Calculated properties

Calculations on FeAs4 in #15 with DFT (PBEsol) yield a K_0 of 112 GPa.